Computed values

| crystal | system | theory | ⟨d⟩ of the stretching bonds [Å] | Cartesian spring constant between the bonded atoms along the internuclear axis [eV/Å²] | contribution of the assigned motion to the band [%] |
|---|---|---|---|---|---|
| α-cristobalite SiO2(101) with 4.9 single silanols per nm² | band of the Si-O stretch of OH bonded to Si (2 modes per cell) at the reacting site before the step Hf-O-H* + InMe3 → Hf-O-InMe2* + CH4 (earlier: HfCl4 binds at O-H and loses Cl as HCl, then H2O replaces the grafted group's Cl with OH, releasing HCl (three times)), 1.6 nm² cell | r2SCAN+rVV10 | 1.615 | 28.1 | 68 |